Calculated properties

single Hf atom adsorbed on Mg(0001) / r²SCAN+rVV10 / nearest-neighbor Mg distance at the saddle point of the minimum-barrier hop: 2.75 angstrom / vertical distance above the clean surface's outermost atom at the saddle of the minimum-barrier hop: 1.89 angstrom / magnitude of the Hirshfeld atomic spin population N↑ − N↓ of the adatom at the easiest hop's saddle point: 1.68 μB